Computed values

Ba2Gd2Co6B6Br [P4/nmm]
functional: r²SCAN
calculated density: 6.72 g/cc
formation energy ΔE_cp relative to the most competing phases: 63 meV atom⁻¹
atomization energy per atom: 5.17 eV per atom
density of states at the Fermi energy: 0.35 per eV per atom

Li6Ca2PbO6 [R-3]
functional: r²SCAN
theoretical E_g: 3.82 eV

CsTa24Si6Te24 [P4/m]
functional: r2SCAN+rVV10
theoretical E_g: 0.00 eV

RbLi2Sc3O6 [P-3m1]
functional: HSE
theoretical direct band gap: 5.78 eV

K3C6O2N8H [C2/c]
functional: HSE
theoretical E_g: 4.15 eV

Ga4SeS3 [P6_3/mmc]
functional: r2SCAN+rVV10
heat of formation: -0.75 eV per atom

Mg3Ni5Pt [R-3m], (01-15)-oriented surface
functional: r²SCAN
surface energy per unit area: 1.81 J/m²

Ba2RuN4 [Pnma]
functional: r2SCAN+rVV10
heat of formation: -0.58 eV per atom

La2SnO [Cmcm]
functional: r²SCAN
volume per atom: 27.7 Å^3/atom

tetragonal MoGe2, (103)-oriented surface
functional: r²SCAN
surface energy per unit area: 1.71 J/m²

SbAsS3 [Pnma], (001)-oriented surface
functional: r2SCAN+rVV10
surface energy per unit area: 0.19 J/m²

Li17Mg18Ni4 [I4/mmm]
functional: GGA-PBEsol
net spin moment: 0.00 Bohr magnetons per atom